Simulation summary

[r²SCAN+U shifted to the HSE06 gap] monoclinic Ge2HgNiO6 [C2/c]: photon energy at which the direct absorption coefficient reaches 1 μm⁻¹ = 3.62 eV, calculated absorption threshold measured from the band-gap energy = 0.75 eV, photon energy at which the direct absorption coefficient reaches 10 μm⁻¹ = 4.50 eV, 589 nm absorption coefficient due to k-conserving transitions = 0.00 per μm, ideal PCE at 0.5 μm absorber thickness (direct transitions only) = 1.2 %
[r²SCAN shifted to the HSE06 gap] orthorhombic Bi2ClF5 [Immm]: zero-frequency electronic refractive index = 1.94, ε_inf = 3.77, optical constant n at 589 nm = 1.99, birefringence in the long-wavelength limit = 0.175, birefringence at 589 nm = 0.207, Abbe coefficient = 28
[r²SCAN] hexagonal CrGa2Nb6 [P-62m]: real part ε_1 of the complex permittivity for 633 nm light = 0.60, ε″(633 nm) = 25
[r²SCAN] tetragonal Al2H5Mn [I4mm]: calculated minimum direct band gap = 1.89 eV
[r²SCAN] orthorhombic FH3Mg2 [Cmcm]: energy spacing of the two uppermost valence bands = 0.11 eV
[r²SCAN] orthorhombic NiPt [Cmmm]: D(E_F) with spin-orbit interaction = 1.13 per eV per atom, cohesive energy with SOC = 4.88 eV atom⁻¹
[r²SCAN] cubic B6Np [Pm-3m]: heat of formation = -0.47 eV atom⁻¹
[r²SCAN+U+rVV10 shifted to the HSE06 gap] monoclinic CrH18I7N6 [C2/m]: calculated absorption threshold measured from the band-gap energy = 0.15 eV, photon energy at which the direct absorption coefficient reaches 10 μm⁻¹ = 2.55 eV, 589 nm absorption coefficient due to k-conserving transitions = 0.00 per μm, ideal PCE at 0.5 μm absorber thickness (direct transitions only) = 12.0 %